Calculated properties

CaC2O4 [Pmna]
functional: r²SCAN+rVV10
interfacial adhesion work W_adh with Ag(111) at the r²SCAN+rVV10 level: 0.36 J/m^2
r2SCAN+rVV10 interfacial energy with Ag(111): 1.15 J/m^2
Wad/W_coh with Ag(111) (r²SCAN+rVV10): 0.15